Computed values

[optPBE-vdW] orthorhombic CdAlAsO [Pca2₁, No. 29]: calculated band gap Eg = 0.34 eV
[HSE06 hybrid DFT] trigonal In₂B₂NSb₃ [P3m1, No. 156]: calculated band gap Eg = 0.00 eV
[optB88-vdW] KGeO6I [P312], +2.4% uniaxial strain along [1-100], other dimensions held: calculated band gap Eg = 1.43 eV
[DFT-LDA] orthorhombic YCuIn₃ [Fmm2, No. 42]: calculated band gap Eg = 0.00 eV
[HSE06 hybrid DFT] orthorhombic SiTeS [I2₁2₁2₁, No. 24]: calculated band gap Eg = 1.96 eV
[evGW@r2SCAN] Ca5MgSSe5 [Cm]: calculated band gap Eg = 4.45 eV
[r2SCAN+D4] RbF2 [I4/mmm]: calculated band gap Eg = 0.00 eV
[r2SCAN meta-GGA] ZrTiNSe [R3m]: calculated band gap Eg = 0.00 eV